Simulation summary

We ran ωB97X-D3(BJ) on the transition state of the gas-phase silylation Al(CH3)2Cl + SiHCl3 → Al(SiCl3)(CH3)2 + HCl (singlet path) and found that its abs(ν_imag) is 477 cm⁻¹ and its Hirshfeld charge of the first reactant fragment is 0.06 e.
When the (101)[010] symmetric tilt grain boundary in θ-CuAl2 doped with interstitial carbon (segregant areal density 1.08 nm^-2) is calculated with r2SCAN (remark: a lower structure of the clean boundary exists), the shortest C–Al interatomic distance is 1.94 Å and the additional expansion perpendicular to the boundary plane vs. the clean boundary is 0.03 Å.
We ran HSE06-D3(BJ)//r²SCAN+rVV10 on the etch step Cl(g) → Cl (on the site's own Si), with the surface's Si-Si (the named bond) parted (the first reaction of Cl• near the Si-Si back bond of (*Si)2SiCl2; once the site has reacted with 1 HCl) on Si(111) terminated with one H per outermost Si atom (lateral cell area of 1.15 nm²) (remark: not checked against measurements; the path was followed in a higher electronic state; without the halogen atom's spin-orbit coupling) and found that its reaction energy referenced to the separated reactants is -1.69 eV.
We ran HSE06-D3//r²SCAN+rVV10 on NH3 on the α-cristobalite SiO2(101) facet with 4.9 Si–CH3 moieties per nm² (associative (non-dissociative) adsorption at 0.61 nm⁻²) (remark: not checked against measurements) and found that its ΔE_ads (negative means binding) is -0.24 eV.
When the reaction Hf-O + H2O → Hf-OH + H-O of one molecule with one Hf-O bond in glassy HfAl2O5 (at one 3.89 Å bond picked for a low transition state and for a low product, with the attacked Hf bonded to 6 O, and the leaving O to 1 Al and 2 Hf at angles of 64°, 67° and 134° to the bond) is calculated with PBE0-D3(BJ) on r²SCAN+rVV10 geometries (remark: a learned potential made the glass), the calculated supercell bandgap at the Γ point prior to insertion of the molecule is 6.34 eV and the calculated supercell band gap at Γ with the unreacted molecule nearby is 6.53 eV.
When glide on (01-10) with slip vector 1/3[2-1-10] in niobium disilicide (NbSi2) [P6_222, hexagonal] (interplanar spacing 0.66 Å at the slip plane) is calculated with RPBE on r²SCAN geometries (remark: not checked against measurements), the unstable stacking fault energy γ_usf with relaxation only normal to the slip plane is 2575 mJ/m².
We ran harmonic transition-state theory on optB88-vdW//rev-vdW-DF2 on the reaction Co(CH3C(O)CHC(CH2)O)(acac)* → Co(acac)* + CH3C(O)CHC(CH2)O* on Al/Co-terminated CoAl(110) (acac: acetylacetonate) (remark: the same calculation in rev-vdW-DF2 missed its lab check on barriers; the program warned about an electronic state; the barrier may be far too high, as the path may not begin at the reactant's lowest pose; DFT didn't follow the whole path) and found that its log10(k_f/s⁻¹) at 200 °C is 6.5, its log10(k_f/s⁻¹) at 300 °C is 7.7, its log10(k_f/s⁻¹) at 400 °C is 8.5 and its log₁₀(k_−1/s⁻¹), reverse step, per site with θ = 1 for each reacting adsorbate, T = 300 °C is 5.3.
When the reaction W(CO)6 → W(CO)5* + CO* on clean W(110) (1.13 nm² periodic slab, gas held at 10 Pa) is calculated with transition-state theory on rev-vdW-DF2//r²SCAN+rVV10 (remark: this method missed its lab check on sticking probabilities; a lower path may exist; other bonds change too; the adsorbed molecule has a nearly broken bond), the activation energy for reaction out of the adsorbed state from the Arrhenius equation at 250 °C is 0.15 eV and the log10 of the rate constant from the adsorbed state in s⁻¹ at 250 °C is 10.6.
When an In atom (bonded to 5 O; 2.59 Å from the defect) at interstitial H (charge +1; as a hydroxyl; nearest metals In at 2.6 Å, In at 2.6 Å, In at 2.8 Å, In at 2.9 Å and In at 3.1 Å) in amorphous multicomponent oxide with In, Ga and Zn cations in a mole ratio of 3:1:1 is calculated with LAK on r²SCAN geometries (remark: such values missed their lab check, which had only other elements; a learned potential made the glass), the C_Q (e²qQ/h) of ¹¹⁵In is -178 MHz.
We ran LAK on r²SCAN geometries on an O atom (neighbours Zn at 1.94 Å (which has 5 O), In at 2.00 Å (5 O), In at 2.08 Å (5 O); 3.76 Å from the defect) at interstitial H (charge -1; as H on metal; nearest metals In at 1.7 Å, Zn at 2.4 Å, Zn at 2.4 Å, Zn at 2.5 Å and In at 2.8 Å) in amorphous multicomponent oxide with In, Ga and Zn cations in a mole ratio of 3:1:2 (remark: such values missed their lab check; a learned potential made the glass; usually not the lowest form at this charge; the sign means little, as η is near 1) and found that its ¹⁷O QCC (C_Q) is 3.64 MHz and its EFG asymmetry parameter η is 0.93.
When Al at the Σ5 (210)[001] symmetric tilt grain boundary in fcc Cu (one solute atom per 0.86 nm²) is calculated with r2SCAN (remark: not checked against measurements), the surface segregation energy from a substitutional site in bulk Cu, solute at its most stable site on either fracture surface (negative if bound) is -0.10 eV.
We ran HSE06 (partly with r²SCAN force constants) + T-matrix and Boltzmann transport on hafnium at the boron position in zinc blende boron monophosphide (defect charge +1, Hf in a relaxed off-site position, scattering by free carriers excluded, 1e20 defects per cm³) (remark: the same calculation in r2SCAN missed its lab check on dopants that give free carriers; from a small supercell, whose images affect the defect strongly) and found that its avg. phonon-defect scattering rate (ΔM only, f = 1.5 THz) is 1.4 ns⁻¹, its avg. phonon-defect scattering rate (ΔM only, f = 2 THz) is 5.9 ns⁻¹, its avg. phonon-defect scattering rate (ΔM only, f = 3 THz) is 120 ns⁻¹, its avg. phonon-defect scattering rate (ΔM only, f = 4 THz) is 730 ns⁻¹, its avg. phonon-defect scattering rate (ΔM only, f = 6 THz) is 81 ns⁻¹ and its avg. phonon-defect scattering rate (ΔM only, f = 8 THz) is 71 ns⁻¹.
We ran r²SCAN+rVV10//rev-vdW-DF2 on the reaction Al(acac)I* → Al(acac)* + I* on Al/Sc-terminated Al3Sc(111) (acac: acetylacetonate) (remark: the same calculation in rev-vdW-DF2 missed its lab check) and found that its E_TS − E_IS, with the adsorbed reactant as initial state is 0.37 eV.
We ran r²SCAN+rVV10 on rutile TiO2 with 1 Ti replaced by Zr in a supercell of 8 formula units ((110) film at -2% biaxial strain, space group Imm2) (remark: not checked against measurements; for one orientation of the dopants) and found that its energy of the strained cell relative to the stress-free cell is 40.1 meV per formula unit and its avg. in-plane stress (tensile +, compressive −) is -11.0 GPa.
When B on Si's site next to interstitial H in Si2N2O [Cmc21] (charge 0) is calculated with r2SCAN, the net atomic charge from Bader analysis for one Si atom 3.8 Å from the center of the defect is 3.12 e, the net atomic charge from Bader analysis for one N atom 3.8 Å from the center of the defect is -2.31 e, the net atomic charge from Bader analysis for one O atom 3.9 Å from the center of the defect is -1.64 e and the net atomic charge from Bader analysis for one N atom 4.2 Å from the center of the defect is -2.31 e.
We ran ωB97M-V/SMD//B3LYP-D4 on H3PO4-promoted Si–N hydrolysis of the silicon nitride model cluster Si(NH2)2(OH)-N(SiH3)2 in water (3 added explicit waters, c(etchant) = 1 mol/L, along the associative path) (remark: this method missed its lab check) and found that its electronic energy of the entrance-channel complex relative to the separated-reactant asymptote is -71.8 kJ/mol, its ΔE_elec of TS1 (Si-O formation) vs. separated reactants is -76.9 kJ/mol, its electronic energy of the first intermediate (adduct) relative to the separated reactants is -109.0 kJ/mol, its second-step (H transfer) transition-state electronic energy relative to the reactants at infinite separation is -89.6 kJ/mol, its ΔE_el(separated reactants → adduct IM2) is -134.1 kJ/mol and its electronic energy of the third transition state (formation of the Si–O bond) with respect to the isolated reactants is -119.4 kJ/mol.